Calculated properties

cubic Hf$_{3}$RuCN$_{3}$ (Pm$\bar{3}$m) (with the lattice vectors of Hf$_{3}$ZrCN$_{3}$) was studied in DFT-r2SCAN (remark: without LO-TO splitting), where its highest Γ-point phonon frequency equals 580 cm^-1.
TiSnPtSe6 (P3m1) (+3.6% biaxial strain in the (0001) plane) was studied in rVV10, where its density of states N(E) averaged over approximately E$_{F}$ ± 0.2 eV equals 0.384 states/eV per atom, its elastic strain energy equals 22.50 meV atom⁻¹ and its average in-plane stress (σ$_{xx}$ + σ$_{yy}$)/2 (tensile > 0) equals 3.977 GPa.
Within DFT-r2SCAN, YZnPO (P4/nmm) is found to have a volume per atom of 16.3 A^3/atom.
Within DFT-PBEsol, HfNbW2C4 (Pmm2, #25) is found to have a density of states N(E) averaged over approximately E$_{F}$ ± 0.2 eV of 0.381 states/eV per atom, a Hill-averaged shear modulus G$_{H}$ of 201.1 GPa, a Young's modulus (Voigt–Reuss–Hill average) of 502.7 GPa, a Voigt-Reuss-Hill Poisson ratio ν$_{VRH}$ of 0.250, an aggregate compressional wave velocity V$_{P}$ of 6.768 km/s and a speed of sound (shear waves, polycrystal) of 3.908 km/s.
monoclinic PbGe$_{2}$Cl$_{6}$ (C2/m) was studied in DFT-PBEsol (remark: without LO-TO splitting), where its highest Γ-point phonon frequency equals 315 cm^-1.
tetragonal Ti$_{4}$Cr (I4/m) (with the lattice vectors of V$_{4}$Cr) was studied in DFT-r2SCAN (remark: without LO-TO splitting), where its highest Γ-point phonon frequency equals 348 cm^-1.
orthorhombic CuGeO3 (Pmma) (-1.5% uniaxial strain along [010]) was studied in DFT-r2SCAN (remark: not the ground state), where its maximum site-projected spin moment equals 0.686 μ_B.
Within DFT-PBEsol, tetragonal MgY$_{2}$GeN$_{4}$ (I$\bar{4}$2m) is found to have a lowest optical phonon frequency at Γ (imaginary shown as negative) of 163.3 cm^-1, an average ε$_{∞}$ of 6.346, an orientationally averaged refractive index in the long-wavelength limit of 2.519 and a birefringence (n$_{e}$ − n$_{o}$) of 0.049.
Within PBEsol+U, rhombohedral BaTiO$_{3}$ (ε$_{biax}$ = +2.4% in the (0001) plane, all other strains zero) is found to have a calculated energy band gap of 2.05 eV. When unstrained BaTiO3 (tetragonal, P4mm) is measured, the band gap is 3.3 eV.
trigonal SrMgRh$_{2}$Ge$_{2}$ (P$\bar{3}$m1) (with the lattice vectors of CaMgRh$_{2}$Ge$_{2}$) was studied in DFT (LDA), where its density of states N(E) averaged over approximately E$_{F}$ ± 0.2 eV equals 0.506 states/eV per atom.
Mg2Y2Au2AgZn (P-4m2) was studied in r²SCAN+SOC, where its density of states N(E) averaged over approximately E$_{F}$ ± 0.2 eV equals 0.539 states/eV per atom.
Within HSE12s, B1 SrO (biaxial ε$_{∥}$ = +2.4%, (110) plane) is found to have a calculated minimum direct band gap of 5.093 eV. Experimentally, unstrained SrO (NaCl type, Fm-3m) has a smallest direct gap of 5.79 eV (single crystal, 2 K, direct gap at X point).
Within DFT-HSE06, rhombohedral Ti$_{2}$Pd$_{2}$GeSi (R3m) is found to have a calculated minimum direct band gap of 1.652 eV.
monoclinic BiAsTe$_{2}$S (P2/m) was studied in PET-MAD-S 1.6+D3(BJ) (machine-learned potential), where its lowest optical phonon frequency at Γ (imaginary shown as negative) equals -61.45 cm^-1.
Within DFT-PBEsol, tetragonal Ba$_{4}$AsBiO (I4mm) is found to have a direction-averaged hole mass m$_{h}$ (harmonic mean) of 0.213 m0, a Hill-averaged shear modulus G$_{H}$ of 18.47 GPa, a Young's modulus (Voigt–Reuss–Hill average) of 47.38 GPa, a C11 of 61.77 GPa, a C12 of 27.34 GPa and a C13 of 21.41 GPa.
cubic CaLa$_{2}$Se$_{4}$ (Fd$\bar{3}$m) (with the lattice vectors of SrLa$_{2}$Se$_{4}$) was studied in MN15, where its calculated energy band gap equals 4.30 eV.
Ta4AuSiC2 (P-6m2) was studied in r²SCAN+SOC, where its formation enthalpy equals -0.55 eV/atom.
LaIr2B2 (Fddd) was studied in DFT-HSE06, where its volume per atom equals 15.2 A^3/atom.
Within DFT-PBEsol, triclinic MgCdGe$_{2}$P$_{3}$As (P1) (+3% uniaxial strain parallel to [010]) (remark: doubtful) is found to have a static dielectric constant of 14.4.
tetragonal HfZr$_{2}$Ag (P4/mmm) was studied in DFT-HSE06 (remark: without LO-TO splitting), where its highest Γ-point phonon frequency equals 176 cm^-1.
Within HSE06@PBE, Ba2MgTeO6 (Fm-3m) is found to have a calculated minimum direct band gap of 3.827 eV.
cubic Ba$_{2}$InPO$_{6}$ (Fm$\bar{3}$m) (biaxial ε$_{∥}$ = +1.5%, (001) plane) was studied in PET-OMat-S (machine-learned potential), where its elastic strain energy equals 4.112 meV atom⁻¹ and its average in-plane stress (σ$_{xx}$ + σ$_{yy}$)/2 (tensile > 0) equals 3.309 GPa.
cubic CsNa$_{2}$Sb (Fm$\bar{3}$m) was studied in SCAN, where its formation enthalpy equals -0.45 eV/atom.
Within optB86b-vdW, tetragonal PbGeTe$_{4}$ (I422) is found to have a density of states N(E) averaged over approximately E$_{F}$ ± 0.4 eV of 0.248 states/eV per atom.